Simulation summary

Calculations on the (100) surface of RbMoPO5Cl in P4/nmm (6.5 Å film) with HSE06 yield a highest spin magnetic moment among all atomic sites of 0.908 μ_B. With r2SCAN+rVV10, we obtain for a (110) slab of Al2MnV in F-43m, #216 (12.4 Å thick film) (remark: doubtful) a highest spin magnetic moment among all atomic sites of 3.355 μ_B. Calculations on a (11-20) slab of CoGe2Sr in R-3m, #166 (8.0 Å thick film) with PBEsol (remark: doubtful) yield a highest spin magnetic moment among all atomic sites of 0.000 μ_B and a spin polarization around the Fermi energy of -1.51 %. Calculations on a (11-20) slab of Co3Ni2Pd in P3m1, #156 (5.1 Å thick film) with HSE06 yield a highest spin magnetic moment among all atomic sites of 2.313 μ_B. With PBEsol+SOC, we obtain for CoLa2O12Sr2Te2 in R-3, #148 a highest spin magnetic moment among all atomic sites of 2.547 μ_B and a largest absolute orbital contribution to an atom's magnetic moment of 0.159 μ_B. Calculations on a film, in (010) orientation, of F4NiSr (~7 Å thick, indexed on the ordered crystal's axes, outermost F replaced by Cl) with HSE12s yield a highest spin magnetic moment among all atomic sites of 1.800 μ_B. With r2SCAN+rVV10, we obtain for a (11-20) slab of CrCsTe2 in R-3m, #166 (4.1 Å thick film) a highest spin magnetic moment among all atomic sites of 3.412 μ_B. Calculations on Cu2InO4 in I41/a, #88 with AM05 (remark: doubtful: the smearing may have much effect on the result) yield a highest spin magnetic moment among all atomic sites of 0.000 μ_B.